DFT results

- 4H-SiC, (Be_Si–Al_Si) defect complex, 4H polytype, charge 0, spin 1/2, on the hexagonal site of Si and the quasi-cubic site of Si, about Cs symmetry, nucleus: Si with 4 C at 1.87 to 1.91 Å, 1.87 Å from the atom with the most spin, mean of 2 alike: r²SCAN on HSE06 geometries (remark: the ground state is unsure; may be spin-contaminated; the isotropic part lacks core polarization) ²⁹Si isotropic hyperfine coupling constant 17.9 MHz, silicon-29 dipolar hyperfine coupling constant (A∥ − A_iso)/2 -0.48 MHz